Computed values

With r²SCAN, we obtain for the lanthanum copper aluminum oxide La4CuAl3O12 (space group P-1) a magnetic moment of 0.00 μB per atom.
Calculations on Cs4Be3As2S2 (space group Cccm) with HSEsol yield a magnetic moment of 0.00 μB per atom.
With r²SCAN, we obtain for the barium zinc phosphide Ba2ZnP2 (space group Ibam) a magnetic moment of 0.00 μB per atom.
With r2SCAN+rVV10, we obtain for La2CCl2 (space group P-3m1) a magnetic moment of 0.00 μB per atom.
With r2SCAN+rVV10, we obtain for Na5KSi4B12 (space group P3m1) a magnetic moment of 0.00 μB per atom.
With r²SCAN, we obtain for Y4N2Po3 (space group C2/m) a magnetic moment of 0.00 μB per atom.
Calculations on spinel zinc aluminum selenide with r²SCAN yield a magnetic moment of 0.00 μB per atom.
Calculations on barium platinate (space group Pnma) with r²SCAN yield a magnetic moment of 0.00 μB per atom.
With r2SCAN+rVV10, we obtain for Hf10Ta2Be4HgSi8Te4 (space group C2/m) a magnetic moment of 0.00 μB per atom.
With r2SCAN+U+rVV10, we obtain for the lead nickel fluoride Pb2NiF6 (space group P-3m1) a magnetic moment of 0.00 μB per atom.
Calculations on Ag3Po2 (space group Immm) with r²SCAN yield a magnetic moment of 0.00 μB per atom.
Calculations on the lead zirconium oxide PbZrO4 (space group Pc) with r²SCAN yield a magnetic moment of 0.00 μB per atom.
With r²SCAN, we obtain for Cu2CdAl3PS5 (space group P-4) a magnetic moment of 0.00 μB per atom.
With r²SCAN, we obtain for Ca9Ge2S8 (space group Cm) a magnetic moment of 0.00 μB per atom.
With r²SCAN, we obtain for sodium orthoborate (space group P63/m) a magnetic moment of 0.00 μB per atom.
With r²SCAN, we obtain for the barium technetium oxide Ba4TcO6 (space group I4/mmm) a magnetic moment of 0.00 μB per atom.